First-principles data

Compound  Symmetry  System  Method  Remark  Result
monoclinic hafnium(IV) oxide  -  tungsten–vacancy defect pair (W(Hf)–V(O)), O site with Hf coordination number 3 and average bond distance 2.08 Å, supercell moment 1 μB for charge +3, 2 μB for charge +2  DD-r2SCAN  the spin is unsure; the pair isn't bound at some charges; the host also self-traps holes; such values missed their lab check  vertical optical emission energy, defect to valence band, charge +2 before capture 2.12 eV; Franck-Condon photoionization energy for hole release from charge +3 4.32 eV
rhombohedral IGZO  R3m  sodium-on-indium substitution (Na(In)), ordered structure, neutral charge state  r2SCAN + T-matrix  not checked against measurements; the real, disordered material conducts heat much less well  minimum resonant phonon-scattering frequency, sharp or broad, from the phase shifts δ(ω) 2.4 THz
bare rutile TiO2(110)  -  O atom (in CHO2; bonded to C, and to Ti of the surface; one of 2 alike) of reacted HCOOH (split into CHO2 (on Ti) and H (on O)), coverage 0.87 per nm²  r2SCAN on r2SCAN+rVV10 geometries  other products may be lower  Bader effective charge of oxygen in the ground state -1.20 e; O Bader charge (core-hole state, incl. hole charge) -0.71 e; increase in the adsorbate's Bader electron population with the core hole (an overestimate of the charge transfer) 0.27
α-quartz silicon(IV) oxide  -  arsenic–zirconium defect pair (As(Si)–Zr(Si)), net spin moment: 0 μB for charge +1, 1 μB for charge 0  DFT-r2SCAN  one charge is never the lowest (negative U); such values missed their lab check  Franck–Condon energy EFC in final charge state +1, from the ground-state geometry of initial charge state 0 2.78 eV; Franck–Condon energy EFC in final charge state 0, from the ground-state geometry of initial charge state +1 2.51 eV
gas-phase abstraction Rh(EtCp)(CO)2 + O → Rh(cyclo[C(CH2CH2)CHCHCHCH])(CO)2 + OH  -  -  PBE0-D3(BJ)//ωB97X-D3(BJ)  the same calculation in ωB97M-V missed its lab check on transition metals' reaction enthalpies  ΔH_rxn at 298 K -13.7 kJ/mol
wurtzite GaN  P63mc  Li on Ga's site next to Zn on Ga's site, net spin 1 μB at charge -2 and 0 μB at charge -3  DFT-r2SCAN  the pair isn't bound at some charges; such barriers missed their lab check, and real ones can be far lower  ΔEb for electron capture, q = -2 (classical, from potential energy curves along the configuration coordinate) 0.03 eV; Marcus electron-capture barrier, q = -2 0.05 eV
SnF4(001) facet  -  ligand transfer F* + BCl3 → Cl* + BFCl2, which hands Cl to a top Sn atom (originally bonded to 6 F; already with 2 Cl in place of as many F), A = 1.65 nm² per surface cell  HSE06-D3(BJ)//r2SCAN+rVV10  not checked against measurements; includes a rearrangement after desorption; the product has a lower form  product desorption energy -0.23 eV
elemental silicon-I  -  antimony–silicon defect pair (Sb(Si)–Si(i)), net spin moment: 1 μB for charge +2, 0 μB for charge +1  HISS  it has rearranged away from the named sites; the pair isn't bound at some charges; such barriers missed their lab check, and real ones can be far lower  Marcus electron-capture barrier, q = +2 0.63 eV; Marcus activation energy for hole capture by the defect in charge state +1 0.10 eV
the second transition state in the aqueous cleavage of the Si-Si bond of Si(OH)3-Si(SiH3)(GeH3)2 (a cluster model of SiGe) by OH⁻  -  3 further explicit waters, etchant at 1 mol/L, associative path; at this point: Si-Si breaks  B3LYP-D4/C-PCM  -  Si–Si_LG distance (LG: leaving group) 2.761 Å; imaginary frequency magnitude 96 cm-1
bare Pt(111) surface  -  ordered monolayer of the phosphonic acid C10H6F17O3P (R-PO(OH)2 → RPO3* + H2, R = 1H,1H,2H,2H-perfluorodecyl), 2.5 molecules per square nanometre, with 1 in the computational cell  rev-vdW-DF2  this kind of calculation missed its lab check  monolayer thickness (top atom of the uncoated surface to top atom of the molecules, excluding H) 12.4 Å
the gas-phase silylation HfI4 + SiH2Cl2 → Hf(SiHCl2)I3 + HI  -  -  transition-state theory with Eckart tunneling on CCSD(T)//ωB97X-D3(BJ)  not checked against measurements; its basis overbinds saddles with such heavy atoms, so the barrier is probably too low  log10 k at 100 °C (high-pressure limit, k in cm³ molecule⁻¹ s⁻¹) -39.4; log10 k at 200 °C (high-pressure limit, k in cm³ molecule⁻¹ s⁻¹) -34.0; log10 k at 300 °C (high-pressure limit, k in cm³ molecule⁻¹ s⁻¹) -30.5; log10 k at 400 °C (high-pressure limit, k in cm³ molecule⁻¹ s⁻¹) -28.1
the reaction SiH2Cl2* → SiH2Cl* + Cl* on Si-terminated NbSi2(10-12) precovered with 13.7 Si per nm²  -  1.53 nm² cell  harmonic transition-state theory on rev-vdW-DF2  this method missed its lab check on clean surfaces' barriers; the layer has a lower arrangement that the search missed  log10 of the forward rate constant in s⁻¹ at 200 °C 5.3; log10 of the forward rate constant in s⁻¹ at 300 °C 6.5; log10 of the forward rate constant in s⁻¹ at 400 °C 7.3; common logarithm of the reaction probability per molecule striking the surface from the gas at 300 °C -5.6
cubic rhodium aluminide  Pm-3m  bromine in an interstitial position (Br(i)), lowest-energy site, Br coordinated by 2 Al and 4 Rh  DFT-r2SCAN  -  nearest Br–Al separation 2.19 Å; nearest Br–Rh separation 2.28 Å; distance from Br to the nearest ideal Al lattice site 1.55 Å
transition state for the gas-phase protolysis reaction ReF6 + CH3OH → Re(CH3O)F5 + HF  -  doublet reaction channel  ωB97X-D3(BJ)  -  interatomic distance R(Re-F) of the cleaving bond 2.20 Å; order of the breaking rhenium-fluorine bond from Mayer analysis 0.45; interatomic distance R(H-O) of the cleaving bond 1.28 Å; order of the breaking hydrogen-oxygen bond from Mayer analysis 0.34; forming Re–O bond length 1.98 Å; Mayer bond order of the forming Re-O bond 0.84
β-Si3N4(0001) covered with NH2 (6.0 nm⁻²) and NH (6.0 nm⁻²)  -  band of the Ru-C stretch of CH bonded to two C and Ru (mixed with the Ru-C stretch of C bonded to three C and Ru; one mode per cell) at the reacting site after the step N-H* + Ru(EtCp)(dmpd) → N-Ru(EtCp)* + Hdmpd (dmpd = 2,4-dimethylpentadienyl), A_cell = 1.5 nm²  r2SCAN+rVV10  the product may have lower forms; less sure, as it couples to atoms that were held  assigned motion's contribution to the vibrational band 41 %
a Ga vacancy near the interface of pseudomorphic Al0.5Ga0.5N on GaN(0001)  -  1.0 Å into the GaN from interface 1, the Ga face, (0001), of GaN against Al0.5Ga0.5N, at a site bonded to 4 N  DFT-HSE06  one site in one model; this method missed its lab check  A_iso(14N) of the atom with the highest spin population, q = 0 12.3 MHz